DFT results

DD-PBE0 on HSE06 geometries predicts that a nitrogen–boron defect pair (N_O–B_Mg) in magnesia (charge +1, spin 1/2, about Cs symmetry, nucleus: Mg with 5 O at 1.99 to 2.18 Å, 1 N at 2.23 Å and 1 B at 2.46 Å, 2.23 Å from the atom with the most spin, mean of 2 alike) (remark: this charge is never the stable one) has a quadrupole coupling eQVzz/h of ²⁵Mg of 2.05 MHz and a net spin on the atom (in its Voronoi cell) of 0.011 electrons.